Lu2Ti2O7 (space group P2_1, #4); DFT (r2SCAN); largest squared electromechanical coupling factor for thickness-shear vibration 0.8 %; maximum effective transverse piezoelectric coefficient e_31,f 0.47 C/m²; (e_31,f²/ε)_max 0.81 GPa
PtAlTaO6 (space group P4_2nm, #102); DFT (r2SCAN); largest squared electromechanical coupling factor for thickness-shear vibration 0.8 %; maximum effective transverse piezoelectric coefficient e_31,f 0.50 C/m²; (e_31,f²/ε)_max 1.8 GPa